DFT results

With B3LYP-D4/C-PCM, we obtain for the intermediate in the aqueous oxidation of the Ge-Ge bond of Ge(OGeH3)3-GeH3 (a cluster model of germanium under its native oxide) by peracetic acid (3 further explicit waters, etchant at 1 mol/L, multistep oxidation; at this point: adduct) a Ge(central)–Ge(leaving) bond length of 2.437 Å.